{"formula": "BaF2 (111)", "case": "reaction BaH2* → Ba vacancy + BaH2(g) at a top Ba atom (originally bonded to 7 F), 1.48 nm² cell", "xc": "RPBE//r2SCAN+rVV10", "remark": "not checked against measurements", "energy required for desorption of the etch product [eV]": 4.32}
{"formula": "a-InGaZnO (In:Ga:Zn = 2:1:3)", "case": "O atom (bonded to 1 Ga and 2 Zn; 2.93 Å from the defect) at an O vacancy with one H 2.2 Å away (charge -1; as H on metal; the missing O was bonded to 1 Ga and 2 Zn; the metals nearest to the vacant site are In at 1.6 Å, In at 1.8 Å, Ga at 2.5 Å, Zn at 2.6 Å and Zn at 3.2 Å)", "xc": "LAK on r2SCAN geometries", "remark": "such values missed their lab check; a learned potential made the glass; the structure isn't a minimum in HSE06; metals trap two of the electrons, and in HSE06 such forms are almost never as stable as charge +1; includes a lasting rearrangement of the glass", "¹⁷O quadrupolar coupling constant C_Q [MHz]": 3.78}
{"formula": "the reaction CoCp(CO)2* → Co(cyclo[CCHCHCHCH])(CO)2* + H* on Co/Si-terminated CoSi(100) precovered with 20.5 Co per nm²", "case": "1.56 nm² cell", "xc": "harmonic transition-state theory on rev-vdW-DF2", "remark": "this method missed its lab check on clean surfaces' barriers; may be too fast, as any rise to the separated fragments isn't counted", "log₁₀ of the surface reaction probability per collision from the gas phase at 300 °C": 0.0}
{"formula": "gaseous TeCl(NHtBu)", "case": "name: (tert-butylamido)chlorotellurium", "xc": "binary-encounter-Bethe (BEB) theory on Hartree-Fock orbitals with an ωB97M-V threshold", "remark": "not checked against measurements", "electron impact energy at maximum σ_ion [eV]": 70}
{"formula": "Cl on O's site in amorphous In-Ga-Zn oxide (In:Ga:Zn = 3:2:1)", "case": "at an O site originally bonded to Ga at 1.88 Å, Ga at 1.89 Å, In at 2.25 Å, In at 2.29 Å", "xc": "HSE06 (relaxed in HSE06)", "remark": "a learned potential made the glass; not checked against measurements; one site in one model; includes a lasting rearrangement of the glass", "Fermi level, counted upwards from the conduction band minimum, at which the ion takes two electrons and parts into a neutral O vacancy and a distant ion (charge +1) [eV]": 0.67}
{"formula": "Si-O bond breaking by H2PO4⁻ in the water-solvated Si(CH3)2(OH)-OSiH3 cluster model of a low-permittivity organosilicate", "case": "3 further explicit waters, etchant at 1 mol/L, an alternative to the lowest path found, direct path with no adduct", "xc": "PBE0-D3(BJ)/SMD//B3LYP-D4", "remark": "this method missed its lab check", "overall free-energy barrier ΔG‡ (25 °C, largest climb from the reactants or any earlier minimum) [kJ/mol]": 97.3}
{"formula": "interstitial O near the interface of SiO2 on Si0.75Ge0.25(001) strained to Si", "case": "1.7 Å into the Si0.75Ge0.25 from interface 1, bonded to 3 Si at charge +2, bonded to 2 Si at charge 0", "xc": "r²SCAN", "remark": "one site in one model; one charge is only metastable; its rebonding leaves an atom further out short of a bond; the same calculation in HSE06 missed its lab check", "+2/+1 trap level above the Si0.75Ge0.25 valence band edge [eV]": -0.16, "+1/0 trap level above the Si0.75Ge0.25 valence band edge [eV]": -1.51}
{"formula": "aqueous cleavage of the Si-Si bond of Si(OH)F-Si on an edge of a ten-atom cage cut from silicon and capped with H, as on a (100) face (a cluster model of silicon) by acid hydrolysis with H3O⁺", "case": "3 further explicit waters, etchant at 1 mol/L, associative path", "xc": "PBE0-D3(BJ)/SMD//B3LYP-D4", "remark": "this method missed its lab check; probably too high, as the hydronium must stay beside the bond", "reactant-complex free energy at 25 °C, referenced to the free reactants [kJ/mol]": 22.1, "Gibbs free energy change at 25 °C from the separated reactants to transition state 1 (Si-O bond-forming step) [kJ/mol]": 74.6, "G(first intermediate, adduct) − G(separated reactants) at 25 °C [kJ/mol]": 65.6, "G(INT2, adduct) − G(separated reactants) at 25 °C [kJ/mol]": 94.7, "Gibbs free energy of TS3 relative to separated reactants (Si–Si cleavage, 25 °C) [kJ/mol]": 121.7, "relative Gibbs energy of IM3 at 25 °C (bond broken, new group bound to the center, separated reactants = 0) [kJ/mol]": 110.6}
{"formula": "gaseous GeH3Me", "case": "name: methylgermane", "xc": "G0W0@ωB97X-D3(BJ)//ωB97X-D3(BJ)", "remark": "not checked against measurements", "IE of occupied level 5, numbered from the top with degenerate levels merged [eV]": 22.8}
{"formula": "H2O adsorbed on the O-precovered (13.0 nm⁻²), Ni/Si-terminated NiSi(111) surface", "case": "1.16 nm² cell", "xc": "RPBE//rev-vdW-DF2", "remark": "the same calculation in rev-vdW-DF2 missed its lab check on clean surfaces; the surface itself rearranges; the layer rearranges into a lower form than its reference; the layer has a lower arrangement that the search missed; may include a further rebuilding of the surface", "adsorption energy, with more negative values meaning stronger binding [eV]": -0.41, "change in adsorption energy relative to the clean surface (positive = weaker binding) [eV]": -0.20}
{"formula": "amorphous In-Zn oxide (In:Zn = 1:3)", "case": "O atom (bonded to 2 In and 2 Zn; 3.07 Å from the defect) at interstitial H (charge -1; as H on metal; nearest metals Zn at 1.6 Å, In at 1.9 Å, Zn at 2.4 Å, Zn at 3.1 Å and Zn at 3.4 Å)", "xc": "HSE06 on r2SCAN geometries", "remark": "such values missed their lab check; a learned potential made the glass; usually not the lowest form at this charge", "¹⁷O quadrupolar coupling constant C_Q [MHz]": -3.97}
{"formula": "h-BN", "sg": "P63/mmc", "case": "Mg on B's site next to a vacancy of N, at the measured lattice, charge -1, spin 1/2, about Cs symmetry, nucleus: N with 3 B at 1.47 Å and 1 Mg at 2.34 Å, 4.09 Å from the atom with the most spin", "xc": "r2SCAN on HSE06 geometries", "remark": "in a test radical the isotropic part was over 25% off the all-electron value", "¹⁴N Fermi contact hyperfine constant [MHz]": 3.83, "axial part b of the ¹⁴N hyperfine interaction (A∥ = a_iso + 2b) [MHz]": 0.59}